Crystal; Space group; Case; Method; Remark; Result; measured
CrCo2Al; Fm-3m; -1% biaxial strain in the (001) plane; r2SCAN; without LO-TO splitting; highest zone-center phonon 370 cm-1; -
GaCuMg; P6̄2m, hexagonal; on the lattice of MgCuAl; HSEsol+SOC; -; theoretical band gap 0.00 eV; -
SnNiBaGe₂; I4mm, tetragonal; -; AM05; -; formation energy -0.48 eV/atom; -
InRhCuHf; F4̄3m, cubic; -; r2SCAN; -; volume 16.5 Å³/atom; -
KPt2Se3; R-3m; -; HSE06; -; theoretical smallest direct gap 1.724 eV; -
zinc-blende aluminium arsenide; -; -1% biaxial strain in the (111) plane; r²SCAN+D3(BJ); -; theoretical band gap 1.74 eV; unstrained AlAs (cubic, F-43m): band gap = 2.16 eV (indirect)
Pd₂SrSiAs; I4mm, tetragonal; -; HSE06; -; "density of states within about 0.2 eV of the Fermi level 0.344 states/eV per atom; shear modulus (Hill average) 47.49 GPa; Young's modulus (Hill average) 123.0 GPa; elastic constant C11 170.6 GPa; elastic constant C12 46.99 GPa; elastic constant C13 76.09 GPa"; -
HfTiZnIn; P4mm; -1.2% biaxial strain in the (001) plane; PET-OMAD-S (machine-learned potential); -; lowest optical phonon at the zone centre (negative if imaginary) 93.70 cm⁻¹; -
ReMnNb₁₀; I4/mmm, tetragonal; -; HSE06; -; lowest optical phonon at the zone centre (negative if imaginary) 78.16 cm⁻¹; -
MgCd3Te4; Pmm2; +3.6% shear strain between [001] and [010]; r2SCAN; -; theoretical smallest direct gap 1.496 eV; -
Al₄InSb₅; Cm, monoclinic; -; HSE06; -; volume 30.4 Å³/atom; -
PdBaO₃; P6₃mc, hexagonal; +2.4% uniaxial strain along [11-20]; PBEsol; -; static dielectric constant 15.4; -
phosphonium bromide; P4/nmm, tetragonal; +1.5% shear strain between [100] and [001]; r²SCAN+D3(BJ); without LO-TO splitting; highest zone-center phonon 2475 cm-1; -
Na₂KP; Fm3̄m, cubic; -; WC; -; hole mass (harmonic mean over directions) 0.313 m_e; -
ZnFeMn₂; P4/mmm, tetragonal; -; BEEF-vdW; -; "density of states within about 0.2 eV of the Fermi level 0.963 states/eV per atom; mean Fermi velocity 2.246 10⁵ m/s; spin polarisation near the Fermi level 21.24 %; largest spin moment on one atom 2.551 μB"; -
CsLa₂NaTe₄; P2/m, monoclinic; -; HSE06; -; "density 4.854 g/cm³; mean distance to the nearest neighbour 3.327 Å; lattice constant a 8.169 Å; lattice constant b 4.713 Å; lattice constant c 8.839 Å; β of the conventional cell 108.3 °"; -